| crystal | symmetry | system | method | remark | result |
|---|---|---|---|---|---|
| a-In–Ga–Zn–O with cation ratio In:Ga:Zn = 2:1:2 | - | H atom (neighbours Zn at 1.74 Å (which has 4 O), Zn at 1.95 Å (4 O); nearest O at 2.37 and 2.44 Å) with the most spin in its sphere at interstitial H (charge 0; as H on metal; nearest metals Zn at 1.7 Å, Zn at 2.0 Å, In at 3.1 Å, Ga at 3.1 Å and Zn at 3.3 Å) | r2SCAN | a learned potential made the glass; the structure isn't a minimum in HSE06; this form is never the stable one in HSE06 | isotropic ¹H hyperfine coupling 738 MHz; principal ¹H hyperfine value (smallest in size) 737 MHz; principal ¹H hyperfine value (middle in size) 737 MHz; principal ¹H hyperfine value (largest in size) 740 MHz |
| Cu at the Σ5 (310)[001] symmetric tilt grain boundary in fcc Rh | - | one solute atom per 0.91 nm² | r2SCAN | this method missed its lab check | segregation energy from a substitutional site in bulk Rh (negative if bound) (most stable site) -0.17 eV |
| perovskite-phase SrTiO3 with Y occupying 4 of the Sr sites and Al occupying 4 of the Ti sites in 8 formula units | - | one special quasirandom structure, stress-free, space group P1, pseudo-cubic axes ordered a ≤ b ≤ c | PBEsol on r2SCAN+rVV10 geometries | not checked against measurements | mean Born effective charge of O along a -2.66 e; mean Born effective charge of O along b -2.68 e; mean Born effective charge of O along c -2.61 e |
| α-aluminium oxide | R-3c | Al(i) defect, charge -2, spin 1/2, about C3 symmetry, nucleus: O with 4 Al at 1.85 to 1.94 Å, 1.89 Å from the atom with the most spin, mean of 3 alike | r2SCAN on HSE06 geometries | the state is in doubt; in a test radical the isotropic part was over 25% off the all-electron value | isotropic ¹⁷O hyperfine coupling a -50.5 MHz; axial ¹⁷O hyperfine coupling b (A∥ = a + 2b) -7.36 MHz |
| gaseous MoCp(NO) | - | name: (cyclopentadienyl)(nitrosyl)molybdenum | B2GP-PLYP-D3(BJ)//ωB97X-D3(BJ) | not checked against measurements; a ground state's spin is unsure; spin-contaminated | vertical electron affinity 1.12 eV; adiabatic electron affinity 1.45 eV |
| β-gallia | - | Al(Ga)–O(i) center, charge +1, spin 1/2, on the Ga site with 6 O at a mean 2.00 Å, about C1 symmetry, nucleus: Ga with 4 O at 1.79 to 2.06 Å, 2.41 Å from the atom with the most spin | r2SCAN on HSE06 geometries | - | quadrupole coupling eQVzz/h of ⁶⁹Ga 74.8 MHz; net spin on the atom (in its Voronoi cell) -0.002 electrons |
| aluminum nitride | P63mc | periodically ordered alloy containing 1 Be_Al per 8 Al lattice sites, WZ structure, P3m1 Al7BeN8 cell, charge state q = 0, (10-10)[-12-10] shear loading, other σ_ij = 0 | PBEsol | - | true shear stress (at 21% shear strain) 14.4 GPa; true shear stress (at 24.5% shear strain) 14.0 GPa |
| Hf0.5Zr0.5O2 with the monoclinic P21/c structure, La acceptors on 6.25% of the cation sublattice, O-site vacancies (1.56%) providing charge compensation | - | ε_xx = ε_yy = +1% referred to the polar phase's (001) plane, this phase's own lowest-energy orientation, one SQS realization, Hf15Zr15La2O63 | r2SCAN | not checked against measurements | calculated band gap (counting any defect levels) 4.04 eV |
| the gas-phase dissociative ionization e⁻ + FeH → Fe + H⁺ + 2 e⁻ | - | - | CCSD(T)//ωB97X-D3(BJ) | not checked against measurements; spin-contaminated | thermochemical threshold energy at 0 K 15.38 eV |
| an adatom of Zr on free-standing monolayer 2H-MoS2 | - | - | r2SCAN+rVV10 | the same atoms are lower as another defect; such values missed their lab check | transition level above valence band (+1/0) 1.03 eV; transition level below conduction band (+1/0) 0.74 eV; transition level relative to the vacuum level (+1/0) -5.13 eV; transition level above valence band (0/-1) 2.07 eV; transition level below conduction band (0/-1) -0.31 eV; transition level relative to the vacuum level (0/-1) -4.09 eV |
| OH/H-terminated Si(100)-(2×1) (one of each per dimer, all OH on the same side of the dimer row) | - | MoO2Cl2 adsorbed on a full inhibitor layer of (dimethylamino)trimethylsilane (bound by SiMe3(NMe2) + H* → SiC3H9* + C2H7N; 3.4 per nm²), less one molecule per cell,, lateral cell area: 1.18 nm² | r2SCAN+rVV10 | not checked against measurements | molecular adsorption energy (negative if bound) -0.82 eV |
| gas-phase DEA reaction SiBrI + e⁻ → SiI⁻ + Br | - | - | CCSD(T)//ωB97X-D3(BJ) | not checked against measurements | thermochemical threshold energy at 0 K 2.02 eV |